Computed values

| Formula | Space group | Case | Functional | Remark | Result |
|---|---|---|---|---|---|
| orthorhombic AuIr$_2$Lu$_2$YMg$_3$ | Amm2, #38 | - | PET-MAD-S 1.6 (machine-learned potential) | - | isotropic shear modulus μ (Hill approximation) 33.10 GPa; isotropic Young's modulus in the Voigt–Reuss–Hill (VRH) scheme 88.63 GPa; maximum phonon frequency at Γ (simulation cell) 313.2 cm-1; Mg$_3$Y$_3$Ir$_2$Au–Mg$_3$Lu$_3$Ir$_2$Au mixing energy (P$\bar{6}$2m endmembers as reference) -2.025 meV atom⁻¹; Hill-averaged Poisson ratio 0.339; isotropic aggregate V$_P$ 3.691 km s⁻¹ |
| monoclinic Au$_3$Pd$_4$Ta$_2$ | C2/m, #12 | (0 0 1) facet, t$_{film}$ = 16.3 Å | DFT (PBEsol) | - | vacuum work function 4.99 eV |
| LaPt4Ge12 | Im-3 | neutral C interstitial, 34-atom cell, from the pure elements | DFT (PBEsol) | - | energy of formation 2.49 eV |
| rhombohedral AgPd$_2$La$_3$ | R$\bar{3}$c, #167 | (11$\bar{2}$0) facet, t$_{film}$ = 3.8 Å | hybrid DFT (HSE06) | doubtful: it includes the strain energy of another functional's geometry | surface energy γ 0.88 J/m2 |